CdPb4Se5 (#139) (-1% equibiaxial strain in (110)) was studied in LDA, where its computed band gap equals 0.2 eV.
When FeB (Pnma) is measured, the band gap is 0 eV (a metal, no gap). FeB (#62) (AFM ↑↓↑↓) was studied in HSE06, where its computed band gap equals 0.0 eV.
Within r2SCAN, post-perovskite MnGeO3 (remark: not the ground state; doubtful) is found to have a computed band gap of 1.2 eV.
Within PBE0+SOC, BaPdS3 (#194) is found to have a computed band gap of 1.5 eV.
CsHg2GaTe4 (#23) was studied in HSE06, where its computed band gap equals 2.0 eV.
Within BEEF-vdW, Pb4MgS2Se3 (R-3m) is found to have a computed band gap of 0.5 eV.
ordered NbCoSi0.5Ge0.5 (#115) (under uniaxial strain of +2.4% in the [001] direction) was studied in DD-r2SCANH, where its computed band gap equals 1.3 eV.
W2Ru (#63) was studied in HSE06, where its computed band gap equals 0.0 eV.
Within r2SCAN+rVV10, ordered SnSe0.5Te0.5 (#11) (lattice fixed to that of Ge2SeTe) is found to have a computed band gap of 0.0 eV.
Within SCAN+rVV10, Co3Pt2Cu (#12) is found to have a computed band gap of 0.0 eV.
As measured, CuAlS2 (chalcopyrite, I-42d) has a band gap of 3.46 eV. Within PBEsol, CuAlS2 (#84) is found to have a computed band gap of 2.6 eV.
TaNb2WC4 (R3m) (R3m order with 20% unlike pairs) was studied in HSE06, where its computed band gap equals 0.0 eV.
Cd2SnHg3Te6 (#8) was studied in SG4, where its computed band gap equals 0.0 eV.
Within DD-r2SCANH, C5H11NO5 (#9) is found to have a computed band gap of 9.7 eV.
Within AM05, C18H12N4 (#2) (at 0.5 GPa) is found to have a computed band gap of 1.4 eV.
MgMnRu4Ga2 (#71) was studied in r2SCAN, where its computed band gap equals 0.0 eV.